Simulation summary

[r²SCAN] ScRhZn4 (F-43m), neutral Rh vacancy, 24-atom cell (remark: doubtful): net spin magnetic moment per cell = 1 Bohr magnetons
[r2SCAN+SOC] Mg3IrAu2 (P4/mmm), (110) surface, 4.4 Å film: WF = 3.70 eV
[HSE] CoC14N2H18O5 (Pm), P substituting for O (site 1 of 5), 1 in 5: calculated gap between the highest occupied and lowest unoccupied levels = 1.978 eV, net spin magnetic moment per cell = 2 Bohr magnetons, largest local magnetic moment (spin contribution) = 2.341 Bohr magnetons
[vdW-DF-C09] AlCu(010) surface (P2_1/m), 11.9 Å film: WF = 4.60 eV
[WC] Al2PAs (P-4m2), neutral P vacancy, 32-atom cell, from the pure elements (remark: doubtful: it includes the strain energy of another functional's geometry): defect formation energy = 4.21 eV
[GGA-PBEsol] YRuSb2 (P4/nmm), (100) surface, 13.0 Å film: density of states within about 0.2 eV of the Fermi energy = 0.571 states/eV per atom
[r2SCAN+D3(BJ)] TaPtS2Se2 (Cm), 2D sheet, 2 layers: calculated bandgap = 0.00 eV
[DFT-LDA] HfCuSi2, film with its surfaces parallel to the (100) planes, about 7 Å thick: calculated bandgap = 0.00 eV
[PET-OMAD-S (machine-learned potential)] Cu10Al3ZnGa2 (Amm2) (remark: doubtful: it relaxed to a cell whose proportions differ from the given one's by over 8%): cell volume per atom = 12.4 A^3/atom
[MACE-MPA-0 (machine-learned potential)] Ta4C2N(11-20) surface (R-3m), 7.8 Å film: γ_surf = 2.66 J/m2
[PBEsol+DMFT] CuZrF6(001) surface (C2/m), 12.4 Å film: maximum dynamically screened moment of a d shell in the paramagnetic state = 0.975 Bohr magnetons, instantaneous d-shell moment (maximum over sites) = 0.990 Bohr magnetons
[GGA-PBEsol] Sr2Ti2Bi2OF2(100) surface (I4/mmm), 6.1 Å film: WF = 2.99 eV
[r²SCAN] HfZr5In6 (Immm): unit cell dimension a = 4.435 Å, b lattice parameter = 8.877 Å, cell length c = 13.31 Å, theoretical density = 8.386 g/cm^3, ⟨dNN⟩ = 3.130 Å, minimum nearest-neighbour distance = 3.123 Å
[HSE06+D3(BJ)] ZrSnS3Se (P3m1), Sb substituting for Sn (site 1 of 2), 1 in 6 (remark: doubtful: the run may have ended in a false, metastable or unconverged electronic or spin state): calculated gap between the highest occupied and lowest unoccupied levels = 0.000 eV, net spin magnetic moment per cell = 0.500 Bohr magnetons, largest local magnetic moment (spin contribution) = 0.088 Bohr magnetons
[rVV10] Ni2PTe2 (P6_3/mmc), 2D sheet, 2 layers: density of states within about 0.2 eV of the Fermi energy = 0.616 states/eV per atom
[r²SCAN] Tl4InBr5 (I4/m): calculated bandgap = 2.09 eV